Computed values

HISS run on an O vacancy near the interface of amorphous ZrO2 on amorphous Al2O3, 3.1 Å into the amorphous Al2O3 from interface 2, at a site bonded to 3 Al (remark: one site in one model; the defect moves or rebonds away from this site; not converged with the cell's size; a lower structure may be missing; the same calculation in HSE06 missed its lab check) finished: ε(+2/0) − E_VBM, a-ZrO2 = 4.93 eV